Simulation summary

[GGA-PBEsol] Bi2PdLa (space group C2/m), Mg replacing Bi (4-fold site), 1-in-16 replacement: ΔE_sub = 0.17 eV